Calculated properties

According to DFT (r2SCAN), ThB6 [Pm-3m] has a shear elastic modulus of 131 GPa and a tensile modulus of 323 GPa.
According to r²SCAN+U, Na3CuFe2O6 [C2/m] has a shear elastic modulus of 79 GPa and a tensile modulus of 197 GPa.
At the DFT (r2SCAN) level, ZrIrSi [#62] shows a shear elastic modulus of 120 GPa and a tensile modulus of 304 GPa.
At the r²SCAN+rVV10 level, Mg4CdSe5 [#36] shows a shear elastic modulus of 16 GPa and a tensile modulus of 44 GPa.
According to r²SCAN+rVV10, Mo3Te3Br [#148] has a shear elastic modulus of 12 GPa and a tensile modulus of 32 GPa.
According to DFT (r2SCAN), NaInS2 [#166] has a shear elastic modulus of 33 GPa and a tensile modulus of 82 GPa.
According to DFT (r2SCAN), Ge2Te3 [#15] has a shear elastic modulus of 6 GPa and a tensile modulus of 16 GPa.
According to DFT (r2SCAN), Hf5CrSb2 [#140] has a shear elastic modulus of 65 GPa and a tensile modulus of 165 GPa.